First-principles data

With r²SCAN, we obtain for a Mg$_\text{Hf}$-Mg$_\text{Hf}$ pair in polar orthorhombic hafnium oxide (space group Pca2$_{1}$) (remark: the host may rearrange around Mg_Hf–Mg_Hf(0)) a metastable (0/−) thermodynamic transition level above the valence band edge of 0.49 eV.